{"formula": "corundum (Al2O3)", "case": "native O interstitial paired with Y at the Al position, charge -1, spin 1/2, about C1 symmetry, nucleus: Al with 7 O at 1.85 to 2.13 Å, 2.0 Å from the atom with the most spin", "xc": "HSE", "remark": "this charge is never the stable one; the isotropic part lacks core polarization", "isotropic hyperfine parameter a for ²⁷Al [MHz]": -28.2, "²⁷Al anisotropic hyperfine constant b (A∥ = a + 2b) [MHz]": -0.83}
{"formula": "wurtzite AlN", "sg": "P63mc", "case": "Zn on Al's site next to a vacancy of Al, charge -1, spin 3/2, about Cs symmetry, nucleus: Al with 4 N at 1.87 to 1.89 Å, 3.75 Å from the atom with the most spin, mean of 2 alike", "xc": "HSE", "remark": "the isotropic part lacks core polarization", "isotropic hyperfine parameter a for ²⁷Al [MHz]": -8.86, "²⁷Al anisotropic hyperfine constant b (A∥ = a + 2b) [MHz]": 0.36}